Computed values

With r2SCAN ΔSCF, we obtain for a Ga atom (neighbours O at 1.77, 1.80, 1.87 and 1.88 Å; nearest metal In at 2.94 Å; 2.42 Å from the defect) at interstitial H (charge +1; as a hydroxyl; nearest metals Ga at 2.4 Å, Ga at 2.6 Å, In at 2.7 Å, In at 2.8 Å and Ga at 2.9 Å) in amorphous InGaZnO<sub>4</sub> generated with a cooling rate of 270 K/ps (remark: not checked against measurements; a learned potential made the glass; without the cell's charged background, about 0.2 eV higher per unit of positive charge) a Ga 2p XPS binding energy shift vs. the mean over Ga atoms in the defect-free film of 0.37 eV.